r2SCAN predicts that the (111) face of copper niobium oxide Cu5Nb4O12 (space group #12) (remark: may be polar) has a specific surface energy of 0.73 J/m2.